Calculated properties

formula  system  theory  remark  result
bare β-Si3N4(0001)  C atom (in C2H5; bonded to 2 H and C, and to Si of the surface; one of 2 alike) of reacted GaEt3 (split into C2H5Ga (on N) and 2 × C2H5 (on Si)), coverage 0.67 per nm²  r2SCAN+rVV10  the surface is metastable, as it has a lower form; other products may be lower  C–H bond length 1.09 angstrom; carbon–carbon bond length 1.53 angstrom; interatomic distance of the C-Si bond (adsorbate to substrate) 1.88 angstrom; vertical distance above the highest heavy atom of the adsorbate-free surface 1.5 angstrom
hydroxylated monoclinic HfO2(-111), with 2.3 terminal OH and 2.3 bridging OH per nm²  C atom (in C2H6GaO; bonded to 2 H, C and Ga) of the adsorbed product of the step O-GaEt2* + H2O → O-GaEt(OH)* + C2H6 (earlier: GaEt3 binds at O-H and loses Et as C2H6), coverage 0.76 per nm²  r2SCAN+rVV10  the product may have lower forms  C–H bond length 1.09 angstrom; carbon–carbon bond length 1.53 angstrom; C–Ga bond length 1.94 angstrom; vertical distance above the highest heavy atom of the adsorbate-free surface 2.5 angstrom